Task: estimate the r2SCAN with the coupling to phonons result for ScZrN2 [P4/mmm].
Answer: electronic specific heat coefficient γ calculated with r2SCAN 2.95 mJ/(mol K²)

Q: What does r2SCAN, with independent particles give for HfTa$_3$Ge$_4$As$_4$ [P4mm, tetragonal]?
A: The film extinction coefficient at 365 nm is 2.77 and the refractive index n of the film at 365 nm is 3.86.

Task: estimate the r2SCAN meta-GGA result for LiTi$_3$N$_4$ [C2/m, monoclinic] (spin-orbit: if heavy).
Answer: electrical resistivity due to phonon scattering at 300 K in the direction of highest conductivity (r²SCAN plus any spin-orbit coupling correction) 26.38 micro-ohm cm, resistivity along the most resistive direction divided by that along the least resistive (r²SCAN, any spin-orbit correction included) 1.39, electrical resistivity due to phonon scattering at 77 K in the Ziman approximation, using r2SCAN with any correction for spin-orbit interaction 1.87 micro-ohm cm, phonon-limited TCR at 300 K 0.473 % per K, Drude momentum relaxation time of electrons at 300 K in r2SCAN, with any spin-orbit coupling correction included 10.8 fs and unscreened plasma frequency (r2SCAN, spin-orbit corrected where applicable) 3.87 eV

Task: estimate the r2SCAN+rVV10 result for CsPrZnS3 [Cmcm].
Answer: atomic volume 28.7 Å^3/atom

Q: What does r2SCAN meta-GGA give for Ga2Al3BiSb3As [P1]?
A: The atomic volume is 28.3 Å^3/atom.

Q: What does HSE06 hybrid DFT give for GaPON$_2$ [Cc, monoclinic]?
A: The calculated band-gap energy is 5.73 eV.

Experiment gives Al2S3 (P61) a formation enthalpy of -724 kJ/mol (single crystal, 298 K).
Task: estimate the r2SCAN meta-GGA result for defect-spinel aluminum sulfide.
Answer: E$_{form}$ -1.24 eV atom⁻¹

Task: estimate the r2SCAN meta-GGA result for Mo$_2$C$_8$O$_2$NCl$_4$ [Amm2, orthorhombic] (wavelength: 633, thickness: 10).
Answer: a* 1, CIELAB b* 27, CIE 1976 a,b chroma 27, total solar absorptance of a smooth, flat surface 61 %, visible light transmission (VLT) at 10 nm film thickness 95 % and hyperbolic window width ΔE 2.09 eV

Q: What does Boltzmann equation in the hybrid HSE06, with Ta's mass set to 92.9 give for TaBO$_4$ (tantalum borate) [I4$_1$/amd, tetragonal] (temperature: 300, mass of: Ta, mass: 92.9)?
A: The coherence fraction κ$_C$/κ$_L$ at 300 K (HSE06 phonon BTE, one element's mass changed) is 0.98 %, the 4ph share of the total scattering rate of heat-carrying phonons at 300 K (HSE06 phonon BTE, mass substitution on one element) is 1.9 %, the phonon mean free path at 50% cumulative lattice thermal conductivity at 300 K (BTE, HSE06, one element's mass changed) is 141.5 nm, the lattice thermal conductivity along the a axis at 300 K from the Boltzmann transport equation using HSE06, with the mass of one element altered is 45.24 W/m-K, the HSE06 phonon thermal conductivity in the b direction at 300 K from Boltzmann transport theory with one element's mass artificially altered is 45.24 W/m-K and the c-axis κ$_L$ at 300 K (HSE06, phonon BTE, one element's mass modified) is 59.42 W/m-K.

Q: What does r2SCAN meta-GGA give for Ba$_2$C$_3$(321) surface [I$\bar{4}$3d, cubic] (remark: perhaps lowered by a distortion)?
A: The γ$_{surf}$ is 0.55 J m-2.

Q: What does r2SCAN meta-GGA give for Tc$_5$Si$_3$(041) surface [Pbam, orthorhombic]?
A: The γ$_{surf}$ is 1.85 J m-2.

Task: estimate the r2SCAN meta-GGA result for the (301) surface of Al3Te5 [Pnnm].
Answer: ionization energy 5.21 eV